DFT results

When MgCs2C2O6 (#166) is calculated with DFT (PBEsol), the K_0 is 26 GPa.
When BiPSe2I2 (#6) is calculated with DFT-LDA, the lowest q = 0 optical phonon frequency ν_opt (minus sign if imaginary) is -32.25 cm-1.
When CuPdTi6 (#200) is calculated with DFT (PBEsol) (remark: without LO-TO splitting), the highest optical phonon frequency at Γ is 299 cm-1.
We ran hybrid DFT (HSE06) on Al5NbTi2 (#47) and found that its DOS within ~0.2 eV of E_F is 0.256 states/eV per atom.
We ran hybrid DFT (HSE06) on Ga2Ag2SeSTe2 (#5) and found that its largest normal-mode wavenumber at the simulation cell's Brillouin-zone center is 323.0 cm-1 and its enthalpy of mixing ΔH_mix from the I212121 end members AgGaSeTe and AgGaSTe is -0.037 meV atom⁻¹.
We ran BEEF-vdW on Pb4AtI7 (#8) and found that its heat of formation is -0.89 eV/atom.
We ran DFT (r2SCAN) on two-layer pseudowollastonite (CaSiO3) (biaxial ε_∥ = +1%, (001) plane) (remark: without LO-TO splitting) and found that its highest optical phonon frequency at Γ is 1169 cm-1.
When Ru3Ta2 (#69) is calculated with DFT (r2SCAN), the DOS within ~0.4 eV of E_F is 0.604 states/eV per atom.
When KRbIn2As2O (Cm) (+1.5% shear strain between [010] and [100]) is calculated with DFT (PBEsol), the strain energy is 0.345 meV atom⁻¹ and the shear stress component is 0.280 GPa.
We ran DFT (r2SCAN) on EuSb2O4I (#123) (remark: without LO-TO splitting) and found that its highest optical phonon frequency at Γ is 472 cm-1.
We ran HSE06+D3(BJ) on TiClBr3 (#9) and found that its heat of formation is -1.55 eV/atom.
We ran PBEsol+DMFT on GaZn3Mn4Ge4 (#38) and found that its largest screened d-shell local moment in the paramagnetic phase is 2.396 μ_B and its highest instantaneous on-site magnetic moment of the d electrons is 2.863 μ_B.